DFT results

PBE predicts that cubic perovskite O₃SnSr has an electron band mass of 0.18 m_e.
PBE+D4 predicts that MgSe₂Zn in Cm, #8 has an electron band mass of 0.14 m_e.
LDA (VWN)+SOC predicts that YIn2N3 in P-3m1 has an electron band mass of 0.12 m_e.
PBEsol gives Ba3PbSn4O12 in Pmm2 an electron band mass of 0.35 m_e.